First-principles data

r2SCAN predicts that Cs2PbF4 (Pbcn) has a theoretical density of 5.28 g/cm^3 and a cohesive energy per atom of 3.85 eV per atom.
optB86b-vdW gives NH4(Cl2)(HCl)Cl (#8) a theoretical density of 1.82 g/cm^3.
Experimentally, BiSCl (Pnma) has a density of 6.04 g/cm³ (298 K, X-ray). optB86b-vdW predicts that BiSCl (Pnma) has a theoretical density of 5.71 g/cm^3 and an energy above the convex hull of competing phases of 6 meV/atom.
r2SCAN+rVV10 gives Na5MgSnSb (#59) a theoretical density of 2.81 g/cm^3, an energy above the convex hull of competing phases of 11 meV/atom and a cohesive energy per atom of 2.13 eV per atom.
r2SCAN gives CsNb(PO4)2 (#11) a theoretical density of 3.35 g/cm^3, an energy above the convex hull of competing phases of 15 meV/atom and a cohesive energy per atom of 5.65 eV per atom.
r2SCAN+rVV10 predicts that Ba2SrHg2 (I4/mmm) has a theoretical density of 6.58 g/cm^3, an energy above the convex hull of competing phases of 3 meV/atom, a cohesive energy per atom of 2.07 eV per atom and a Fermi-level density of states of 0.69 per eV per atom.
Experimentally, InTe (I4/mcm) has a density of 6.29 g/cm³ (298 K). LDA gives InTe (#194) a theoretical density of 5.95 g/cm^3.
Experimentally, CdAl2S4 (I-4) has a density of 3.06 g/cm³ (thiogallate). r2SCAN+D4 gives thiogallate-type CdAl2S4 a theoretical density of 3.12 g/cm^3 and an energy above the convex hull of competing phases of -31 meV/atom.